| formula | space group | theory | remark | E_form [eV atom⁻¹] |
|---|---|---|---|---|
| Ta2Co3Ni3Al4 | I4/mmm | DFT (PBEsol) | - | -0.50 |
| hexagonal W3VB8 | #191 | DFT-LDA | doubtful: it includes the strain energy of another functional's geometry | -0.30 |
| hexagonal Hf3O | #182 | r2SCAN meta-GGA | - | -1.51 |
| triclinic Ru4YAs2P10 | #1 | r2SCAN meta-GGA | - | -0.67 |